Q: What does r²SCAN give for NiAl (Pm-3m) (under [111] uniaxial tensile stress) (remark: past the first instability in r2SCAN)?
A: The elastic strain energy per atom under a tensile strain of 15% is 163.7 meV per atom, the elastic strain energy per atom under a tensile strain of 17.5% is 205.7 meV per atom, the elastic strain energy per atom under a tensile strain of 20% is 248.4 meV per atom, the elastic strain energy per atom under a tensile strain of 22.5% is 291.3 meV per atom, the elastic strain energy per atom under a tensile strain of 25% is 334.2 meV per atom and the elastic strain energy per atom under a tensile strain of 27.5% is 376.6 meV per atom.

Q: What does r²SCAN give for magnesium-doped wurtzite ZnO (50% of cation sites) ((0001) layer under equibiaxial strain of +1%, one Zn24Mg24O48 special quasi-random cell, domain-wall-free polarity inversion through the h-BN-like layered structure) (remark: not checked against measurements)?
A: The barrier height for polarization switching is 123.1 meV per formula unit and the energy of the switched state relative to the initial state, with the dopant sites unchanged is 0.0 meV per formula unit.

Q: What does scalar-relativistic r2SCAN give for the isolated neutral Si–Tc diatomic system (lowest-lying state found, taken as positive with the positive pole at Tc)?
A: The μ(R = 1.8 Å) is 1.49 D and the μ(R = 2 Å) is 1.97 D.

Task: estimate the TASK on r2SCAN geometries result for diamond-cubic Si (Fd-3m) with 3.12% of its atoms replaced by In (1.5×10²¹ cm⁻³) (neutral dopants arranged periodically, fixed undoped r2SCAN cell, without spin-orbit interaction) (remark: not checked against measurements).
Answer: cell volume times rms matrix element of the dopant potential between valence states separated by 0.82 Å⁻¹ and lying 0.32 eV from the band edge 160 eV Å³

Task: estimate the transition-state theory on r2SCAN+rVV10 result for a single ruthenium adatom on two pseudomorphic layers of Pt on Ru(0001) (remark: not checked against measurements; the adatom is metastable, as it's lower once it enters or rearranges the surface; the added element's arrangement is assumed).
Answer: Γ_hop per path in the easiest direction at 25 °C 3.1e+09 s⁻¹, Γ_hop per path in the easiest direction at 100 °C 1.2e+10 s⁻¹ and Γ_hop per path in the easiest direction at 250 °C 5.4e+10 s⁻¹

Q: What does transition-state theory on r2SCAN+rVV10 with PBEsol's prefactor give for one Ru atom adsorbed on two Ir monolayers grown pseudomorphically on Rh(111) (remark: not checked against measurements; the program warned about an electronic state; functionals disagree on its spin; the slab's magnetism may be an artefact; the added element's arrangement is assumed)?
A: The Γ_hop per path in the easiest direction at 25 °C is 4e+08 s⁻¹, the Γ_hop per path in the easiest direction at 100 °C is 2.4e+09 s⁻¹, the Γ_hop per path in the easiest direction at 250 °C is 1.8e+10 s⁻¹ and the Γ_hop per path in the easiest direction at 400 °C is 5.4e+10 s⁻¹.

Task: estimate the r2SCAN + T-matrix and Boltzmann transport result for interstitial Cl in 3C-SiC (F-43m) (charge +1, no free-carrier scattering) (remark: this method missed its lab check on dopants that give free carriers; the defect's scattering is probably a little low; may not be converged in the phonon mesh).
Answer: phononic thermal conductivity at 300 K with 1 × 10¹⁷ defects per cubic centimeter 503 W/m·K, k_L (300 K, defect conc. 1e18 cm⁻³) 489 W/m·K, κ_ph (T = 300 K, n_def = 1 × 10¹⁹ cm⁻³) 407 W/m·K, lattice thermal conductivity κ_L (300 K, 1e20 defects/cm³) 241 W/m·K and phonon thermal conductivity at 300 K and a defect density of 1 × 10²¹ cm⁻³ 111 W/m·K

Q: What does r2SCAN+rVV10 give for HfCl4 adsorbed on bare monoclinic ZrO2(-111) (coverage 0.75 per nm², intact) (remark: partly dissociated, with a bond stretched by over 18%)?
A: The sum of the net atomic Bader charges over the adsorbate is -0.21 e and the E_vac(after adsorption) − E_vac(before adsorption) is 0.94 eV.